DFT results

PBE+U gives CoSb3 in Im-3 a calculated band gap of 0.13 eV. Experiment gives it a band gap of 0.23 eV (skutterudite).